Compound, System, Theory, Remark, Result
low-density non-crystalline InGaZnO4 (mass density 5.53 g/cm³), "O atom (neighbours In at 2.03 Å (which has 5 O), In at 2.09 Å (6 O), In at 2.16 Å (4 O); 3.35 Å from the defect) at an O vacancy (charge 0; the missing O was bonded to 3 In and 1 Ga; nearest metals In at 1.7 Å, Ga at 1.8 Å, In at 2.4 Å, In at 2.6 Å and Zn at 3.3 Å), 1 eV broadening, energy scale calibrated to ZnO's measured peak", r²SCAN with a full core hole, such values missed their lab check; a learned potential made the glass, O K-edge absorption onset at a cross section of 0.25 Mb 531.23 eV; normalized first moment of the O K-edge XAS spectrum over 528–548 eV 538.38 eV; oxygen K-edge absorption peak energy (1st of 2 peaks) 533.0 eV; O K-edge NEXAFS peak energy (2nd peak out of 2) 540.3 eV
amorphous In-Ga-Zn oxide (In:Ga:Zn = 5:1:3), "O atom (neighbours Zn at 1.96 Å (which has 4 O), In at 2.04 Å (5 O), In at 2.15 Å (5 O), In at 2.41 Å (6 O)), defect-free, quenched sample 4, 1 eV broadening, energy scale calibrated to ZnO's measured peak", LAK with a full core hole on r²SCAN geometries, such values missed their lab check; a learned potential made the glass, O K-edge absorption onset at a cross section of 0.25 Mb 531.08 eV; normalized first moment of the O K-edge XAS spectrum over 528–548 eV 538.26 eV; oxygen K-edge absorption peak energy (1st of 2 peaks) 534.1 eV; O K-edge NEXAFS peak energy (2nd peak out of 2) 539.8 eV
amorphous indium gallium zinc oxide with an atomic ratio of In:Ga:Zn = 1:3:2, "O atom (neighbours Ga at 1.90 Å (which has 3 O), Ga at 1.91 Å (4 O), Zn at 2.17 Å (5 O), In at 2.19 Å (5 O); 2.96 Å from the defect) at an O vacancy (charge 0; the missing O was bonded to 1 In and 2 Ga; nearest metals Ga at 1.5 Å, Ga at 1.6 Å, In at 2.7 Å, Zn at 3.3 Å and In at 3.5 Å), 1 eV broadening, energy scale calibrated to ZnO's measured peak", LAK with a full core hole on r²SCAN geometries, such values missed their lab check; a learned potential made the glass, O K-edge absorption onset at a cross section of 0.25 Mb 532.47 eV; normalized first moment of the O K-edge XAS spectrum over 528–548 eV 538.75 eV; oxygen K-edge absorption peak energy (1st of 2 peaks) 537.5 eV; O K-edge NEXAFS peak energy (2nd peak out of 2) 545.5 eV
amorphous indium gallium zinc oxide with an atomic ratio of In:Ga:Zn = 10:1:1, "O atom (neighbours Ga at 1.92 Å (which has 5 O), In at 2.12 Å (5 O), In at 2.22 Å (5 O), In at 2.43 Å (6 O)), defect-free, quenched sample 2, 1 eV broadening, energy scale calibrated to ZnO's measured peak", r²SCAN with half a core hole, such values missed their lab check; a learned potential made the glass, O K-edge absorption onset at a cross section of 0.25 Mb 531.85 eV; normalized first moment of the O K-edge XAS spectrum over 528–548 eV 538.36 eV; oxygen K-edge absorption peak energy (1st of 2 peaks) 535.4 eV; O K-edge NEXAFS peak energy (2nd peak out of 2) 538.2 eV
amorphous indium gallium zinc oxide with an atomic ratio of In:Ga:Zn = 5:1:6, "O atom (neighbours Ga at 1.85 Å (which has 4 O), Zn at 1.94 Å (4 O), Zn at 1.99 Å (5 O)), defect-free, quenched sample 2, 1 eV broadening, energy scale calibrated to ZnO's measured peak", r²SCAN with a full core hole, such values missed their lab check; a learned potential made the glass, O K-edge absorption onset at a cross section of 0.25 Mb 532.39 eV; normalized first moment of the O K-edge XAS spectrum over 528–548 eV 538.29 eV; oxygen K-edge absorption peak energy (1st of 2 peaks) 534.8 eV; O K-edge NEXAFS peak energy (2nd peak out of 2) 539.1 eV
amorphous In-Zn oxide (In:Zn = 1:1), "O atom (neighbours Zn at 1.90 Å (which has 4 O), Zn at 2.04 Å (4 O), In at 2.11 Å (6 O), In at 2.21 Å (6 O)), defect-free, quenched sample 1, 1 eV broadening, energy scale calibrated to ZnO's measured peak", r²SCAN with a full core hole, such values missed their lab check; a learned potential made the glass, O K-edge absorption onset at a cross section of 0.25 Mb 531.81 eV; normalized first moment of the O K-edge XAS spectrum over 528–548 eV 538.63 eV; oxygen K-edge absorption peak energy (1st of 2 peaks) 535.4 eV; O K-edge NEXAFS peak energy (2nd peak out of 2) 538.3 eV
amorphous indium gallium zinc oxide with an atomic ratio of In:Ga:Zn = 2:1:2, "O atom (neighbours Ga at 1.86 Å (which has 4 O), Ga at 2.04 Å (5 O), Zn at 2.12 Å (4 O), In at 2.24 Å (6 O)), defect-free, quenched sample 2, 1 eV broadening, energy scale calibrated to ZnO's measured peak", r²SCAN with half a core hole, such values missed their lab check; a learned potential made the glass, O K-edge absorption onset at a cross section of 0.25 Mb 532.54 eV; normalized first moment of the O K-edge XAS spectrum over 528–548 eV 538.98 eV; oxygen K-edge absorption peak energy (1st of 2 peaks) 535.1 eV; O K-edge NEXAFS peak energy (2nd peak out of 2) 541.3 eV
amorphous In2O3, "O atom (neighbours In at 2.07 Å (which has 6 O), In at 2.24 Å (6 O), In at 2.25 Å (6 O), In at 2.28 Å (6 O)), defect-free, quenched sample 4, 1 eV broadening, energy scale calibrated to ZnO's measured peak", r²SCAN with half a core hole, such values missed their lab check; a learned potential made the glass, O K-edge absorption onset at a cross section of 0.25 Mb 531.15 eV; normalized first moment of the O K-edge XAS spectrum over 528–548 eV 538.32 eV; oxygen K-edge absorption peak energy (1st of 3 peaks) 533.6 eV; O K-edge NEXAFS peak energy (2nd peak out of 3) 537.6 eV; position of the 3rd of 3 oxygen K-edge X-ray absorption peaks 544.5 eV
Ga2O3 in the amorphous phase, "O atom (neighbours Ga at 1.82 Å (which has 4 O), Ga at 1.84 Å (5 O), Ga at 1.85 Å (4 O)), defect-free, quenched sample 1, 1 eV broadening, energy scale calibrated to ZnO's measured peak", r²SCAN with half a core hole, such values missed their lab check; a learned potential made the glass, O K-edge absorption onset at a cross section of 0.25 Mb 533.73 eV; normalized first moment of the O K-edge XAS spectrum over 528–548 eV 539.87 eV; oxygen K-edge absorption peak energy (1st of 3 peaks) 538.1 eV; O K-edge NEXAFS peak energy (2nd peak out of 3) 540.3 eV; position of the 3rd of 3 oxygen K-edge X-ray absorption peaks 544.6 eV
amorphous indium gallium zinc oxide with an atomic ratio of In:Ga:Zn = 4:2:3, "O atom (neighbours Zn at 1.91 Å (which has 4 O), Zn at 2.05 Å (5 O), In at 2.13 Å (6 O)), defect-free, quenched sample 4, 1 eV broadening, energy scale calibrated to ZnO's measured peak", LAK with a full core hole on r²SCAN geometries, such values missed their lab check; a learned potential made the glass, O K-edge absorption onset at a cross section of 0.25 Mb 531.19 eV; normalized first moment of the O K-edge XAS spectrum over 528–548 eV 538.45 eV; X-ray energy at which the O K-edge absorption has its only peak 533.7 eV
a-InGaO (In:Ga = 3:1), "O atom (neighbours In at 2.12 Å (which has 5 O), In at 2.13 Å (5 O), In at 2.21 Å (5 O), In at 2.44 Å (6 O); 1.59 Å from the defect) at an O vacancy (charge +2; the missing O was bonded to 3 In; nearest metals In at 2.3 Å, In at 2.4 Å, In at 2.5 Å, In at 2.8 Å and Ga at 3.7 Å), 1 eV broadening, energy scale calibrated to ZnO's measured peak", r²SCAN with a full core hole, such values missed their lab check; a learned potential made the glass, O K-edge absorption onset at a cross section of 0.25 Mb 531.59 eV; normalized first moment of the O K-edge XAS spectrum over 528–548 eV 538.33 eV; oxygen K-edge absorption peak energy (1st of 5 peaks) 533.3 eV; O K-edge NEXAFS peak energy (2nd peak out of 5) 539.5 eV; position of the 3rd of 5 oxygen K-edge X-ray absorption peaks 542.3 eV; photon energy of the 4th of 5 absorption maxima at the oxygen K edge 544.4 eV
amorphous indium gallium zinc oxide with an atomic ratio of In:Ga:Zn = 2:2:1, "O atom (of a hydroxyl; neighbours Ga at 1.82 Å (which has 4 O), In at 2.13 Å (6 O); H at 1.010 Å; 1.01 Å from the defect) at interstitial H (charge +1; as a hydroxyl; nearest metals Ga at 2.3 Å, Ga at 2.3 Å, Zn at 2.4 Å, Zn at 2.5 Å and In at 2.6 Å), 1 eV broadening, energy scale calibrated to ZnO's measured peak", LAK with a full core hole on r²SCAN geometries, such values missed their lab check; a learned potential made the glass; includes a lasting rearrangement of the glass, O K-edge absorption onset at a cross section of 0.25 Mb 533.71 eV; normalized first moment of the O K-edge XAS spectrum over 528–548 eV 540.22 eV; oxygen K-edge absorption peak energy (1st of 3 peaks) 535.6 eV; O K-edge NEXAFS peak energy (2nd peak out of 3) 540.5 eV; position of the 3rd of 3 oxygen K-edge X-ray absorption peaks 545.8 eV